| compound | symmetry | case | theory | remark | avg. NN distance r_NN [Å] | film thickness t from the outermost nuclear positions [Å] | shortest interatomic distance d_min [Å] |
|---|---|---|---|---|---|---|---|
| MnFeNi2 | I-4m2 | (100) surface, 3.5 Å film | PBEsol | not the ground state | 2.346 | 2.601 | 2.270 |